Relaxed structures from a DFT study of B on Ga's site next to a vacancy of Ga in GaN (P63mc)

They can include metastable forms, forms that only their symmetry keeps from distorting, and reference structures, such as a clean host or a free molecule. Many lattices were held, and may come from another functional. Learned potentials proposed many of the starting structures, and made any amorphous part.

A supercell with the defect (1 B, 34 Ga and 36 N atoms, net moment 3 μB), relaxed in r2SCAN:
71
Lattice="-7.9599 2.7574 5.1846 7.9599 -2.7574 5.1846 4.7759 8.2721 5.1846" pbc="T T T"
N -0.024 1.829 1.959
Ga 1.582 0.873 2.476
Ga -1.623 0.919 2.608
N 6.353 -1.843 4.543
N 1.572 0.913 4.477
N -3.061 3.619 4.494
N 3.21 3.714 4.547
N -1.663 0.925 4.564
N 4.778 0.911 4.554
N 0.011 3.674 4.559
Ga 4.754 -0.93 5.181
Ga -0.022 1.823 5.175
Ga 3.166 1.842 5.152
Ga 6.383 1.806 5.184
Ga -3.309 1.864 5.204
Ga -1.588 4.609 5.207
Ga 1.603 4.604 5.189
Ga 4.825 4.609 5.19
Ga 3.252 7.357 5.193
N 6.355 7.328 6.857
N -3.192 1.832 7.14
N 3.15 1.824 7.143
N 6.367 1.828 7.137
N 1.595 4.598 7.142
N 4.783 4.575 7.134
N 7.96 4.591 7.142
N 3.184 7.353 7.14
N 4.737 -0.93 7.15
N 0.019 1.808 7.15
N -1.573 4.586 7.153
N 0.003 7.375 7.153
N -4.771 4.599 7.286
Ga 4.797 6.435 7.71
Ga 7.922 6.447 7.709
Ga -1.598 0.912 7.771
Ga 1.601 0.859 7.818
Ga 4.754 0.928 7.767
Ga 7.958 0.909 7.79
Ga -3.171 3.67 7.766
Ga 0.019 3.653 7.779
Ga 3.185 3.661 7.775
Ga 6.375 3.665 7.787
Ga 9.559 3.685 7.782
Ga -1.58 6.428 7.78
Ga 1.592 6.439 7.785
Ga -4.77 6.456 7.755
Ga -0.053 9.212 7.828
N 0.027 3.612 9.736
N 6.396 3.683 9.744
N 9.598 3.689 9.74
N 3.191 3.871 9.686
N -1.579 6.405 9.729
N 4.789 6.45 9.678
N 7.944 6.442 9.675
N 1.553 6.474 9.743
N 1.379 0.476 9.762
N -2.978 9.277 9.816
N -0.255 9.309 9.819
Ga 6.368 7.361 10.337
Ga 0.012 1.77 10.393
Ga 1.567 4.603 10.391
Ga 4.813 4.614 10.382
Ga 7.987 4.617 10.37
Ga 3.184 7.347 10.367
Ga -0.05 7.402 10.38
B -1.627 10.046 10.374
N 1.58 4.602 12.335
N 4.794 4.618 12.341
N 3.209 7.335 12.337
N 6.366 7.346 12.27
Ga 4.822 6.454 13.006

A supercell with the defect (1 B, 34 Ga and 36 N atoms, net moment 3 μB), relaxed in HSE06:
71
Lattice="-7.9599 2.7574 5.1846 7.9599 -2.7574 5.1846 4.7759 8.2721 5.1846" pbc="T T T"
N -0.022 1.826 1.97
Ga 1.622 0.901 2.471
Ga -1.618 0.915 2.613
N 1.567 0.91 4.492
N -3 3.577 4.474
N 6.349 -1.845 4.55
N -1.664 0.924 4.571
N 4.78 0.907 4.566
N 0.014 3.672 4.564
N 3.211 3.716 4.56
Ga 3.165 1.84 5.138
Ga 4.75 -0.931 5.179
Ga -3.308 1.835 5.224
Ga -0.018 1.819 5.18
Ga 6.378 1.805 5.184
Ga -1.56 4.616 5.227
Ga 1.608 4.604 5.189
Ga 4.822 4.608 5.192
Ga 3.249 7.358 5.2
N 6.354 7.328 6.861
N 6.372 1.829 7.14
N 1.587 4.6 7.145
N 4.787 4.579 7.139
N 3.181 7.351 7.147
N 4.737 -0.938 7.154
N -3.196 1.834 7.15
N 0.014 1.81 7.158
N 3.15 1.822 7.159
N -4.769 4.602 7.207
N -1.577 4.585 7.164
N 7.96 4.589 7.15
N -0.001 7.374 7.159
Ga 4.761 0.92 7.732
Ga 3.183 3.668 7.741
Ga 4.799 6.442 7.711
Ga 7.919 6.447 7.713
Ga -1.604 0.916 7.779
Ga 1.592 0.855 7.804
Ga 7.962 0.906 7.793
Ga -3.215 3.693 7.76
Ga 0.012 3.653 7.786
Ga 6.375 3.665 7.79
Ga 9.562 3.681 7.789
Ga -4.771 6.407 7.753
Ga -1.584 6.427 7.787
Ga 1.588 6.44 7.788
Ga -0.057 9.21 7.831
N 0.03 3.611 9.745
N 9.596 3.69 9.746
N 3.191 3.94 9.665
N -1.58 6.405 9.736
N 7.938 6.44 9.681
N 1.551 6.479 9.749
N 4.784 6.453 9.683
N 1.358 0.464 9.762
N 6.391 3.68 9.751
N -2.979 9.276 9.825
N -0.258 9.308 9.826
Ga 6.365 7.366 10.341
Ga -0.003 1.771 10.409
Ga 1.545 4.621 10.408
Ga 4.831 4.631 10.404
Ga 7.988 4.619 10.375
Ga 3.182 7.348 10.376
Ga -0.056 7.4 10.388
B -1.634 10.034 10.388
N 1.584 4.6 12.344
N 3.208 7.338 12.345
N 6.363 7.341 12.276
N 4.79 4.616 12.352
Ga 4.817 6.45 13.013

A supercell with the defect (1 B, 34 Ga and 36 N atoms, net moment 3 μB), relaxed in PBEsol:
71
Lattice="-7.9599 2.7574 5.1846 7.9599 -2.7574 5.1846 4.7759 8.2721 5.1846" pbc="T T T"
N -0.024 1.828 1.957
Ga 1.581 0.873 2.477
Ga -1.622 0.918 2.606
N 6.35 -1.844 4.54
N 1.573 0.912 4.481
N -3.053 3.614 4.49
N -1.659 0.922 4.562
N 4.779 0.911 4.558
N 0.013 3.673 4.556
N 3.209 3.715 4.55
Ga 4.753 -0.931 5.181
Ga -0.022 1.823 5.176
Ga 3.166 1.841 5.159
Ga 6.387 1.805 5.184
Ga -3.307 1.868 5.199
Ga -1.591 4.604 5.203
Ga 1.602 4.605 5.189
Ga 4.827 4.607 5.19
Ga 3.251 7.357 5.189
N 6.353 7.329 6.852
N 4.736 -0.931 7.149
N -3.192 1.833 7.137
N 0.019 1.808 7.15
N 3.148 1.823 7.148
N 6.367 1.828 7.136
N 1.592 4.597 7.14
N 4.783 4.574 7.133
N 7.958 4.592 7.14
N 3.183 7.353 7.137
N -1.574 4.585 7.151
N 0.002 7.374 7.151
N -4.773 4.598 7.309
Ga 4.797 6.436 7.707
Ga 7.921 6.448 7.705
Ga -1.598 0.911 7.768
Ga 1.598 0.855 7.835
Ga 4.756 0.926 7.772
Ga 7.958 0.907 7.786
Ga -3.172 3.67 7.768
Ga 0.018 3.653 7.778
Ga 3.183 3.663 7.782
Ga 6.375 3.665 7.787
Ga 9.558 3.684 7.779
Ga -1.581 6.427 7.777
Ga 1.591 6.439 7.783
Ga -4.771 6.455 7.757
Ga -0.054 9.211 7.828
N 0.029 3.61 9.737
N 6.394 3.682 9.743
N 9.597 3.689 9.737
N 3.19 3.883 9.681
N -1.578 6.404 9.727
N 7.944 6.442 9.673
N 1.551 6.48 9.74
N 4.792 6.451 9.675
N 1.378 0.475 9.763
N -2.978 9.276 9.814
N -0.258 9.313 9.819
Ga 6.369 7.361 10.339
Ga 0.022 1.76 10.388
Ga 1.571 4.603 10.385
Ga 4.807 4.613 10.379
Ga 7.984 4.616 10.368
Ga 3.185 7.346 10.365
Ga -0.051 7.405 10.378
B -1.629 10.057 10.368
N 1.58 4.601 12.332
N 4.792 4.617 12.34
N 3.209 7.334 12.334
N 6.366 7.345 12.27
Ga 4.821 6.454 13.006

A supercell with the defect (1 B, 34 Ga and 36 N atoms, net moment 3 μB), relaxed in RPBE:
71
Lattice="-7.9599 2.7574 5.1846 7.9599 -2.7574 5.1846 4.7759 8.2721 5.1846" pbc="T T T"
N -0.024 1.829 1.959
Ga 1.587 0.873 2.461
Ga -1.622 0.921 2.608
N 6.356 -1.84 4.543
N 1.573 0.914 4.466
N 4.774 0.915 4.55
N -3.107 3.648 4.511
N 3.209 3.713 4.541
N -1.669 0.931 4.566
N 0.003 3.675 4.561
Ga 4.755 -0.927 5.182
Ga -0.022 1.821 5.175
Ga 3.163 1.842 5.155
Ga 6.384 1.803 5.184
Ga -3.318 1.879 5.2
Ga -1.604 4.608 5.204
Ga 1.601 4.603 5.19
Ga 4.824 4.608 5.189
Ga 3.257 7.359 5.191
N 6.357 7.326 6.846
N -3.191 1.833 7.139
N 3.146 1.823 7.14
N 6.363 1.826 7.14
N 1.597 4.595 7.145
N 4.779 4.572 7.136
N 7.961 4.59 7.143
N 3.185 7.355 7.14
N 4.736 -0.926 7.154
N 0.025 1.806 7.151
N -4.771 4.6 7.241
N -1.573 4.587 7.152
N 0.005 7.375 7.154
Ga -4.771 6.449 7.745
Ga 4.8 6.436 7.707
Ga 7.922 6.448 7.707
Ga -1.596 0.913 7.769
Ga 1.606 0.859 7.84
Ga 4.748 0.932 7.78
Ga 7.956 0.908 7.79
Ga -3.177 3.674 7.758
Ga 0.018 3.652 7.777
Ga 3.184 3.653 7.791
Ga 6.375 3.665 7.788
Ga 9.561 3.683 7.782
Ga -1.579 6.428 7.779
Ga 1.595 6.437 7.785
Ga -0.053 9.212 7.832
N 0.029 3.609 9.736
N 6.397 3.684 9.744
N 9.602 3.689 9.741
N 3.192 3.821 9.705
N -1.577 6.403 9.73
N 4.788 6.447 9.675
N 7.946 6.442 9.674
N 1.555 6.47 9.743
N 1.408 0.483 9.777
N -2.967 9.284 9.819
N -0.262 9.313 9.822
Ga 6.368 7.362 10.337
Ga 0.03 1.765 10.39
Ga 1.575 4.592 10.388
Ga 4.804 4.606 10.381
Ga 7.988 4.617 10.371
Ga 3.184 7.348 10.367
Ga -0.047 7.404 10.379
B -1.62 10.053 10.374
N 1.578 4.601 12.334
N 4.794 4.62 12.342
N 3.211 7.334 12.337
N 6.367 7.349 12.269
Ga 4.824 6.456 13.01
